Computed values

Crystal	Symmetry	System	Functional	DOS within ~0.4 eV of EF [states/eV per atom]
ordered Ti3Ta0.5Nb0.5	Pmm2, #25	(1,1) superlattice	r²SCAN	1.226